{"formula": "delafossite AgAlO2", "sg": "R-3m", "case": "+0.5% biaxial strain in the (0001) plane", "xc": "PBEsol on HSE06 bands with spin–orbit coupling", "electron mobility averaged over all directions at 300 K [cm²/Vs]": 106.9, "electron mobility at 300 K averaged over directions in the strained plane [cm²/Vs]": 65.19, "electron mobility μ⊥ (perpendicular to the strained plane, T = 300 K) [cm²/Vs]": 190.4, "μp at 300 K (isotropic average) [cm²/Vs]": 15.12, "average hole drift mobility in the plane of strain at 300 K [cm²/Vs]": 15.37, "hole mobility perpendicular to the strained plane at 300 K [cm²/Vs]": 14.63}
{"formula": "SnGeO4", "sg": "#65", "case": "ε_biax = +3% in the (001) plane", "xc": "PBEsol on HSE06 bands with spin–orbit coupling", "electron mobility averaged over all directions at 300 K [cm²/Vs]": 381.9, "electron mobility at 300 K averaged over directions in the strained plane [cm²/Vs]": 337.6, "electron mobility μ⊥ (perpendicular to the strained plane, T = 300 K) [cm²/Vs]": 470.6}
{"formula": "BaS2", "sg": "#140", "xc": "PBEsol on HSE06 bands with spin–orbit coupling", "remark": "doubtful: the result may have an error that comes from the set-up or the analysis", "electron mobility averaged over all directions at 300 K [cm²/Vs]": 26.57, "electron mobility (⊥ c, 300 K) [cm²/Vs]": 19.11, "electron mobility along the c axis at 300 K [cm²/Vs]": 41.48}
{"formula": "half-Heusler TiPdGe", "xc": "PBEsol on HSE06 bands with spin–orbit coupling", "electron mobility averaged over all directions at 300 K [cm²/Vs]": 104.5, "μp at 300 K (isotropic average) [cm²/Vs]": 69.71}
{"formula": "GaAlP2", "sg": "#160", "case": "at 6 GPa", "xc": "PBEsol on HSE06 bands with spin–orbit coupling", "electron mobility averaged over all directions at 300 K [cm²/Vs]": 396.5, "electron mobility (⊥ c, 300 K) [cm²/Vs]": 374.8, "electron mobility along the c axis at 300 K [cm²/Vs]": 439.9, "μp at 300 K (isotropic average) [cm²/Vs]": 178.5, "μh (⊥ c, 300 K) [cm²/Vs]": 193.8, "hole mobility along the c axis at 300 K [cm²/Vs]": 147.8}
{"formula": "ScAlN2", "sg": "#12", "case": "+2% strain applied along the [100] axis", "xc": "PBEsol on HSE06 bands with spin–orbit coupling", "electron mobility averaged over all directions at 300 K [cm²/Vs]": 258.9, "electron mobility along the stress direction at 300 K [cm²/Vs]": 305.3, "average μe perpendicular to the stress direction at T = 300 K [cm²/Vs]": 235.8, "μp at 300 K (isotropic average) [cm²/Vs]": 175.0, "hole mobility along the stress direction at 300 K [cm²/Vs]": 129.9, "average hole mobility perpendicular to the stress at 300 K [cm²/Vs]": 197.6}
{"formula": "Sc2CS", "sg": "#160", "case": "ε_biax = +2% in the (0001) plane", "xc": "PBEsol on HSE06 bands with spin–orbit coupling", "electron mobility averaged over all directions at 300 K [cm²/Vs]": 343.9, "electron mobility at 300 K averaged over directions in the strained plane [cm²/Vs]": 415.7, "electron mobility μ⊥ (perpendicular to the strained plane, T = 300 K) [cm²/Vs]": 200.4}
{"formula": "Li4SrSb2", "sg": "R-3m", "xc": "PBEsol on HSE06 bands with spin–orbit coupling", "electron mobility averaged over all directions at 300 K [cm²/Vs]": 75.60, "electron mobility (⊥ c, 300 K) [cm²/Vs]": 64.34, "electron mobility along the c axis at 300 K [cm²/Vs]": 98.13, "μp at 300 K (isotropic average) [cm²/Vs]": 129.4, "μh (⊥ c, 300 K) [cm²/Vs]": 165.6, "hole mobility along the c axis at 300 K [cm²/Vs]": 56.94}
{"formula": "BaSe2", "sg": "#140", "xc": "PBEsol on HSE06 bands with spin–orbit coupling", "electron mobility averaged over all directions at 300 K [cm²/Vs]": 38.67, "electron mobility (⊥ c, 300 K) [cm²/Vs]": 48.65, "electron mobility along the c axis at 300 K [cm²/Vs]": 18.72, "μp at 300 K (isotropic average) [cm²/Vs]": 37.56, "μh (⊥ c, 300 K) [cm²/Vs]": 49.87, "hole mobility along the c axis at 300 K [cm²/Vs]": 12.96}
{"formula": "Ge2SeTe", "sg": "R3m", "case": "+3% biaxial strain in the (0001) plane", "xc": "PBEsol on HSE06 bands with spin–orbit coupling", "electron mobility averaged over all directions at 300 K [cm²/Vs]": 177.3, "electron mobility at 300 K averaged over directions in the strained plane [cm²/Vs]": 156.7, "electron mobility μ⊥ (perpendicular to the strained plane, T = 300 K) [cm²/Vs]": 218.5, "μp at 300 K (isotropic average) [cm²/Vs]": 114.8, "average hole drift mobility in the plane of strain at 300 K [cm²/Vs]": 142.3, "hole mobility perpendicular to the strained plane at 300 K [cm²/Vs]": 59.80}
{"formula": "Ga2O3", "sg": "R3m", "case": "-0.5% biaxial strain in the (0001) plane", "xc": "PBEsol on HSE06 bands with spin–orbit coupling", "electron mobility averaged over all directions at 300 K [cm²/Vs]": 197.6, "electron mobility at 300 K averaged over directions in the strained plane [cm²/Vs]": 208.1, "electron mobility μ⊥ (perpendicular to the strained plane, T = 300 K) [cm²/Vs]": 176.7, "measured": "unstrained Ga2O3 (C2/m): electron mobility 180 cm²/(V s)"}
{"formula": "Al2PSb", "sg": "#160", "xc": "PBEsol on HSE06 bands with spin–orbit coupling", "electron mobility averaged over all directions at 300 K [cm²/Vs]": 910.6, "electron mobility (⊥ c, 300 K) [cm²/Vs]": 1008, "electron mobility along the c axis at 300 K [cm²/Vs]": 716.0}
{"formula": "AlBN2", "sg": "#115", "xc": "PBEsol on HSE06 bands with spin–orbit coupling", "electron mobility averaged over all directions at 300 K [cm²/Vs]": 669.4, "electron mobility (⊥ c, 300 K) [cm²/Vs]": 788.9, "electron mobility along the c axis at 300 K [cm²/Vs]": 430.5, "μp at 300 K (isotropic average) [cm²/Vs]": 93.03, "μh (⊥ c, 300 K) [cm²/Vs]": 106.2}
{"formula": "MgScIrSi", "sg": "#216", "xc": "PBEsol on HSE06 bands with spin–orbit coupling", "electron mobility averaged over all directions at 300 K [cm²/Vs]": 202.7}
{"formula": "Ga2AlNP2", "sg": "Imm2", "case": "-2% biaxial strain in the (001) plane", "xc": "PBEsol on HSE06 bands with spin–orbit coupling", "electron mobility averaged over all directions at 300 K [cm²/Vs]": 1411, "electron mobility at 300 K averaged over directions in the strained plane [cm²/Vs]": 1234, "electron mobility μ⊥ (perpendicular to the strained plane, T = 300 K) [cm²/Vs]": 1767, "μp at 300 K (isotropic average) [cm²/Vs]": 170.2, "hole mobility perpendicular to the strained plane at 300 K [cm²/Vs]": 75.07}
{"formula": "MgAl2GeN4", "sg": "#121", "case": "ε_biax = +1.5% in the (100) plane", "xc": "PBEsol on HSE06 bands with spin–orbit coupling", "electron mobility averaged over all directions at 300 K [cm²/Vs]": 764.0, "electron mobility at 300 K averaged over directions in the strained plane [cm²/Vs]": 734.8, "electron mobility μ⊥ (perpendicular to the strained plane, T = 300 K) [cm²/Vs]": 822.3}